DFT results

Q: What does r²SCAN+rVV10 give for a surface Si atom (bonded to 3 Si, and to B of the adsorbate; 0.2 Å below the adsorbate-free surface's top heavy atom) beside reacted B2H6 (rearranged) on clean Si(100)-p(2×2) with buckled dimers (adsorbate coverage of 0.85 per nm²) (remark: other products may be lower)?
A: The shortest bond length Si-Si is 2.36 Å, the longest bond length Si-Si is 2.37 Å and the bond length Si-B (to the adsorbate) is 2.03 Å.